[harmonic transition-state theory on RPBE//rev-vdW-DF2] reaction H2* → 2 H* on Al-terminated θ-CuAl2(001) precovered with 4.8 N(CH3)2 per nm², lateral cell area: 1.46 nm² (remark: the surface itself rearranges; the search may have missed a lower arrangement of the layer): 200 °C forward rate constant, log10(k/s⁻¹) = -2.0, 300 °C forward rate constant, log10(k/s⁻¹) = 0.0, 400 °C forward rate constant, log10(k/s⁻¹) = 1.5, log₁₀(k_−1/s⁻¹), reverse step, per site with θ = 1 for each reacting adsorbate, T = 300 °C = 5.7, log10 of the probability of reaction per impinging gas molecule at 300 °C, provided the layer does not block it = -12.4
[harmonic transition-state theory on r²SCAN+rVV10//rev-vdW-DF2] surface reaction CHCCHCO_ads → CHCCH_ads + CO_ads at the Al/Ru-terminated (110) surface of RuAl (remark: the same calculation in rev-vdW-DF2 missed its lab check on barriers; the slab's lower magnetic state isn't used): 200 °C forward rate constant, log10(k/s⁻¹) = 5.9, 300 °C forward rate constant, log10(k/s⁻¹) = 7.3, 400 °C forward rate constant, log10(k/s⁻¹) = 8.2, log₁₀(k_−1/s⁻¹), reverse step, per site with θ = 1 for each reacting adsorbate, T = 300 °C = 3.5, log10 of the reactive uptake coefficient per gas-surface collision at T = 300 °C = 0.0
[harmonic transition-state theory on RPBE//rev-vdW-DF2] elementary step NH₃* + O* → NH₂* + OH* on Ir(100) (remark: a lower minimum lies just before the saddle): log10 of the site-normalized forward rate constant in s⁻¹ at unit coverages, 200 °C = 6.5, log10 of the site-normalized forward rate constant in s⁻¹ at unit coverages, 300 °C = 7.5, log10 of the site-normalized forward rate constant in s⁻¹ at unit coverages, 400 °C = 8.1
[harmonic transition-state theory on optB88-vdW//rev-vdW-DF2] reaction MoH2(EtCp)2* + H* → MoH(EtCp)2* + H2* on Mo(110) precovered with 9.1 H per nm², lateral cell area: 1.75 nm² (remark: the same calculation in rev-vdW-DF2 missed its lab check on clean surfaces' barriers; an adsorbate's ring lies on the surface, and has nearly left its metal; the barrier may be too high, as the path starts above the reactants' lowest state; may be too fast, as any rise to the separated fragments isn't counted): log10 of the site-normalized forward rate constant in s⁻¹ at unit coverages, 200 °C = -11.3, log10 of the site-normalized forward rate constant in s⁻¹ at unit coverages, 300 °C = -7.0, log10 of the site-normalized forward rate constant in s⁻¹ at unit coverages, 400 °C = -4.0
[harmonic transition-state theory on r²SCAN+rVV10//rev-vdW-DF2] CH₂CN(ads) → CHCN(ads) + H(ads) on Al-terminated NiAl(100) (remark: the same calculation in rev-vdW-DF2 missed its lab check on barriers): 200 °C forward rate constant, log10(k/s⁻¹) = -2.7, 300 °C forward rate constant, log10(k/s⁻¹) = 0.2, 400 °C forward rate constant, log10(k/s⁻¹) = 2.2, log₁₀(k_−1/s⁻¹), reverse step, per site with θ = 1 for each reacting adsorbate, T = 300 °C = -0.1
[harmonic transition-state theory on RPBE//rev-vdW-DF2] the reaction SiH2Cl2* → SiH2Cl* + Cl* on Si-terminated tetragonal WSi2(112) precovered with 18.5 W per nm², 1.24 nm² cell (remark: the surface itself rearranges; an adsorbed state may be short-lived; it may split as it lands; the layer is metastable; only an estimate, as no saddle converged; further bonds break past the saddle): 200 °C forward rate constant, log10(k/s⁻¹) = 12.3, 300 °C forward rate constant, log10(k/s⁻¹) = 12.4, 400 °C forward rate constant, log10(k/s⁻¹) = 12.4
[harmonic transition-state theory on RPBE//rev-vdW-DF2] AlI₃* → AlI₂* + I* on Al-precovered Al/Rh-terminated RhAl(110) (15.8 Al/nm²), lateral cell area: 1.01 nm² (remark: the surface itself rearranges; may be too fast, as any rise to the separated fragments isn't counted): 200 °C forward rate constant, log10(k/s⁻¹) = 11.0, 300 °C forward rate constant, log10(k/s⁻¹) = 11.2, 400 °C forward rate constant, log10(k/s⁻¹) = 11.4, log10 of the reactive uptake coefficient per gas-surface collision at T = 300 °C = 0.0
[harmonic transition-state theory on rev-vdW-DF2] reaction Pt(CH3)2(cod)* → Pt(cyclo[CH2CH2CHCHCH2CHCHCH])(CH3)2* + H* on Pt(111), cod: 1,5-cyclooctadiene (remark: this method missed its lab check on barriers; it probably has a faster way to split): 200 °C forward rate constant, log10(k/s⁻¹) = 9.6, 300 °C forward rate constant, log10(k/s⁻¹) = 10.4, 400 °C forward rate constant, log10(k/s⁻¹) = 11.0, log10 of the reactive uptake coefficient per gas-surface collision at T = 300 °C = 0.0